Computed values

| Compound | Space group | Theory | Remark | Total magnetic moment per atom [Bohr magnetons per atom] |
|---|---|---|---|---|
| Mn4FeSb4 | No. 187 | DFT-r2SCAN | the magnetic order is undecided | 1.87 |
| Cs2TiTe3 | Cmcm | DFT-PBE | - | 0.00 |